First-principles data

With DD-PBE0 on HSE06 geometries, we obtain for a pair made of a sulfur substitutional on oxygen and a titanium substitutional on hafnium in monoclinic HfO<sub>2</sub> (#14) (charge -2, spin 1, on the O site with 3 Hf at a mean 2.08 Å, about C1 symmetry, nucleus: O with 3 Hf at 2.10 to 2.19 Å and 1 Ti at 2.28 Å, 2.28 Å from the atom with the most spin) (remark: the sign means little, as η is near 1) an e²qQ/h for ¹⁷O of -0.60 MHz.

With r2SCAN on HSE06 geometries, we obtain for a cobalt substitutional on zirconium in m-ZrO<sub>2</sub> (charge -1, spin 2, about C1 symmetry, nucleus: O with 3 Zr at 2.11 to 2.21 Å and 1 Co at 2.33 Å, 2.33 Å from the atom with the most spin) an e²qQ/h for ¹⁷O of -1.36 MHz and a local spin population from Voronoi analysis of 0.047 electrons.